crystal & space group & system & theory & result & observed \\
\hline
Ag5BiF8 & C2/m & - & DFT-r2SCAN & unit-cell parameter a 9.687 Å; cell parameter along the b axis 7.585 Å; lattice parameter c 7.366 Å; density 6.596 g/cm3; mean nearest-neighbour (NN) spacing 2.317 Å; cell angle beta (conventional cell) 123.1 ° & - \\
monoclinic Mg2Hf2AsP3 & Pm, no. 6 & at 1.5 GPa & DFT-r2SCAN & unit-cell parameter a 6.488 Å; cell parameter along the b axis 3.742 Å; lattice parameter c 6.582 Å; density 6.307 g/cm3; mean nearest-neighbour (NN) spacing 2.634 Å; minimum first-shell distance around Mg 2.648 Å & - \\
rhombohedral lanthanum yttrium oxide (LaYO3) & R-3, no. 148 & - & DFT-r2SCAN & unit-cell parameter a 5.987 Å; lattice parameter c 15.51 Å; density 5.708 g/cm3; mean nearest-neighbour (NN) spacing 2.280 Å & - \\
hexagonal boron nitride & - & +2.4% biaxial strain in the (0001) plane & r²SCAN+rVV10 & unit-cell parameter a 2.562 Å; lattice parameter c 6.453 Å; density 2.246 g/cm3; mean nearest-neighbour (NN) spacing 1.479 Å; minimum first-shell distance around N 1.479 Å; maximum distance from N to its first-shell neighbors 1.479 Å & unstrained BN (hexagonal (layered), P63/mmc): a = 2.504, c = 6.661 Å; unstrained BN (hexagonal, P63/mmc): density 2.27 g/cm³ (theoretical density) \\